Computed values

| formula | system | functional | remark | result |
|---|---|---|---|---|
| bulk GaP (F-43m) in which Se substitutes for 6.25% of the P (N_Se = 1.5×10²¹ cm⁻³) | periodic array of neutral dopants, at the undoped r2SCAN lattice, no spin-orbit coupling | r²SCAN | not checked against measurements; the sampled k-points may miss some valleys | Fermi level above the conduction band edge 0.334 eV |
| anatase TiO2 (I41/amd) containing 4.6×10²⁰ cm⁻³ substitutional F on O sites (0.781% site fraction) | periodic array of neutral dopants, at the undoped r2SCAN lattice, no spin-orbit coupling | TASK on r2SCAN geometries | not checked against measurements | Fermi level above the conduction band edge (undoped host with as many electrons in rigid bands) 0.202 eV; density of states at the Fermi level (undoped host with as many electrons in rigid bands) 3.8e+21 per eV per cm³ |
| hexagonal wurtzite CdS (P6₃mc) containing 2.8×10²⁰ In per cm³ on Cd sites, 1.39% of them | periodic array of neutral dopants, at the undoped r2SCAN+rVV10 lattice, no spin-orbit coupling | LAK on r2SCAN geometries | not checked against measurements | Fermi level above the conduction band edge (undoped host with as many electrons in rigid bands) 0.625 eV; density of states at the Fermi level (undoped host with as many electrons in rigid bands) 8.5e+20 per eV per cm³ |
| AlAs:Te (F-43m, N_Te = 3.4×10²⁰ cm⁻³, 1.56% of As sites) | periodic array of neutral dopants, at the undoped r2SCAN lattice, no spin-orbit coupling | LAK on r2SCAN geometries | not checked against measurements | Fermi level above the conduction band edge (undoped host with as many electrons in jellium) 0.198 eV |
| Pmc21 MgZnO2 doped with 2.6×10^21 cm^-3 Ce on Mg sites (12.5% substitution) | ordered alloy, periodic array of neutral dopants, at the undoped r2SCAN lattice, no spin-orbit coupling | TASK on r2SCAN geometries | not checked against measurements | Fermi level above the conduction band edge (undoped host with as many electrons in jellium) 1.511 eV |
| MgZnO2 (Pmc21) with W on 3.12% of the Mg sites (6.6×10²⁰ cm⁻³) | ordered alloy, periodic array of neutral dopants, at the undoped r2SCAN lattice, site symmetry m, no spin-orbit coupling | r²SCAN | not checked against measurements; another form is close in energy, and other methods may prefer it | Fermi level above the conduction band edge (undoped host with as many electrons in rigid bands) 0.752 eV; density of states at the Fermi level (undoped host with as many electrons in rigid bands) 1.6e+21 per eV per cm³ |
| anatase TiO2 (I41/amd) containing 4.6×10²⁰ cm⁻³ substitutional Cl on O sites (0.781% site fraction) | periodic array of neutral dopants, at the undoped r2SCAN lattice, site symmetry m, no spin-orbit coupling | r²SCAN | not checked against measurements; another form is close in energy, and other methods may prefer it | Fermi level above the conduction band edge (undoped host with as many electrons in jellium) 0.212 eV |
| cubic In2O3 (space group Ia-3) in which Si replaces 1.56% of the In atoms (4.8×10²⁰ cm⁻³) | periodic array of neutral dopants, site beside 6 O, at the undoped r2SCAN lattice, site symmetry -3, no spin-orbit coupling | TASK on r2SCAN geometries | not checked against measurements; another form is close in energy, and other methods may prefer it | Fermi level above the conduction band edge (undoped host with as many electrons in jellium) 0.761 eV |
| hexagonal ZnO (P63mc) with P substituting for 2.78% of the Zn atoms (1.2×10²¹ cm⁻³) | periodic array of neutral dopants, at the undoped r2SCAN lattice, site symmetry m, no spin-orbit coupling | r²SCAN | not checked against measurements; another form is close in energy, and other methods may prefer it | Fermi level above the conduction band edge 0.950 eV |
| GaP:Te (F-43m, N_Te = 7.7×10²⁰ cm⁻³, 3.12% of P sites) | periodic array of neutral dopants, at the undoped r2SCAN lattice, no spin-orbit coupling | TASK on r2SCAN geometries | not checked against measurements | Fermi level above the conduction band edge (undoped host with as many electrons in rigid bands) 0.220 eV; density of states at the Fermi level (undoped host with as many electrons in rigid bands) 6.2e+21 per eV per cm³ |
| Lu-doped InGaZnO4 (R3m, 11.1% of Zn sites substituted, 1.4×10²¹ cm⁻³) | crystal with Ga and Zn in separate layers, periodic array of neutral dopants, at the undoped r2SCAN lattice, no spin-orbit coupling | LAK on r2SCAN geometries | not checked against measurements | Fermi level above the conduction band edge (undoped host with as many electrons in jellium) 1.312 eV |
| Sb-substituted 4H-SiC (P63mc, dopant concentration 3.8×10²⁰ cm⁻³, 0.781% of C positions) | periodic array of neutral dopants, site beside 4 Si (hexagonal), at the undoped r2SCAN lattice, site symmetry 3m, no spin-orbit coupling | r²SCAN | not checked against measurements; another form is close in energy, and other methods may prefer it | Fermi level above the conduction band edge (undoped host with as many electrons in jellium) 0.212 eV |
| Pmc21 MgZnO2 doped with 1.3×10^21 cm^-3 Ga on Zn sites (6.25% substitution) | ordered alloy, periodic array of neutral dopants, at the undoped r2SCAN lattice, no spin-orbit coupling | r²SCAN | not checked against measurements | Fermi level above the conduction band edge (undoped host with as many electrons in jellium) 1.101 eV |
| Hf-doped Zn2SnO4 (P4122), 6.25% Hf_Zn, 1.5×10²¹ cm⁻³ | periodic array of neutral dopants, site beside 6 O, at the undoped r2SCAN lattice, site symmetry 2, no spin-orbit coupling | HSE06 on r2SCAN geometries | not checked against measurements; another form is close in energy, and other methods may prefer it | Fermi level above the conduction band edge 1.974 eV |
| In2O3 (Ia-3) with Mo on 3.12% of the In sites (9.5×10²⁰ cm⁻³) | periodic array of neutral dopants, site beside 6 O, at the undoped r2SCAN lattice, site symmetry -3, no spin-orbit coupling | r²SCAN | not checked against measurements; another form is close in energy, and other methods may prefer it; dopant states pin the Fermi level, so the carrier count is an estimate | Fermi level above the conduction band edge (undoped host with as many electrons in rigid bands) 0.537 eV; density of states at the Fermi level (undoped host with as many electrons in rigid bands) 6.9e+20 per eV per cm³ |
| Pmc21 MgZnO2 doped with 2.6×10^21 cm^-3 Ga on Zn sites (12.5% substitution) | ordered alloy, periodic array of neutral dopants, at the undoped r2SCAN lattice, no spin-orbit coupling | TASK on r2SCAN geometries | not checked against measurements | Fermi level above the conduction band edge (undoped host with as many electrons in rigid bands) 1.484 eV; density of states at the Fermi level (undoped host with as many electrons in rigid bands) 3.4e+21 per eV per cm³ |